Computed values

* gas-phase reaction TiCl4(NMe3) → TiCl4 + NMe3: a collision-limit estimate on ωB97M-V//PBE0-D3(BJ) (remark: not checked against measurements) log10 of the upper-bound first-order rate constant (s⁻¹) in the high-pressure limit at 200 °C 11.2, log10 of the upper-bound first-order rate constant (s⁻¹) in the high-pressure limit at 300 °C 12.5
* initially bare Cu(110), after adsorbing 2.8 Br per nm², 0.72 nm² cell: r2SCAN+rVV10 (remark: from a provisional projection) mean ICOHP per Br-Cu bond, added Br with 2 Cu neighbors -1.76 eV, ⟨ICOBI⟩(Br–Cu), added Br, CN_Cu = 2 0.27